{"compound": "YRh2PtB", "space_group": "P4/mmm, no. 123", "method": "DFT-r2SCAN", "cell volume per atom [Å^3/atom]": 15}
{"compound": "NaLi7O4", "space_group": "Imm2", "method": "DFT-r2SCAN", "cell volume per atom [Å^3/atom]": 10}
{"compound": "Hf2Bi", "space_group": "I4/mmm, no. 139", "method": "PET-MAD-S 1.6 (machine-learned potential)", "cell volume per atom [Å^3/atom]": 23}
{"compound": "InBSb2", "space_group": "P-4m2, no. 115", "system": "-0.8% strain applied along the [001] axis", "method": "DFT-r2SCAN", "cell volume per atom [Å^3/atom]": 26}
{"compound": "Pb4MgSe2Te3", "space_group": "R3m, no. 160", "method": "DFT-r2SCAN", "cell volume per atom [Å^3/atom]": 31}
{"compound": "ZrRhSb", "space_group": "F-43m, no. 216", "method": "PBEsol+SOC", "cell volume per atom [Å^3/atom]": 20}
{"compound": "WTa3", "space_group": "Immm, no. 71", "method": "EAM (force field)", "cell volume per atom [Å^3/atom]": 17}
{"compound": "KHg2AlS4", "space_group": "I222", "system": "at 1 GPa", "method": "DFT-HSE06", "cell volume per atom [Å^3/atom]": 26}
{"compound": "Ta4Nb2C3", "space_group": "P31m, no. 157", "method": "DFT-HSE06", "cell volume per atom [Å^3/atom]": 14}
{"compound": "CsCl-type YAl", "method": "DFT-HSE06", "cell volume per atom [Å^3/atom]": 23}
{"compound": "Na2AlGaS4", "space_group": "I-4, no. 82", "method": "PET-OMAD-S (machine-learned potential)", "cell volume per atom [Å^3/atom]": 22}
{"compound": "MgTi2C", "space_group": "R-3m, no. 166", "method": "HSEsol", "cell volume per atom [Å^3/atom]": 15}
{"compound": "RbLiMgO2", "space_group": "C2/m, no. 12", "method": "DFT-r2SCAN", "cell volume per atom [Å^3/atom]": 14}
{"compound": "Cs2SnCl2I2", "space_group": "I4/mmm, no. 139", "system": "+0.8% (100) biaxial strain", "method": "HISS+SOC", "cell volume per atom [Å^3/atom]": 44}
{"compound": "SrCaAuAg", "space_group": "F-43m, no. 216", "method": "DFT (LDA)", "cell volume per atom [Å^3/atom]": 24}
{"compound": "PbSi4C4Sn", "space_group": "P3m1, no. 156", "method": "DFT-HSE06", "cell volume per atom [Å^3/atom]": 15}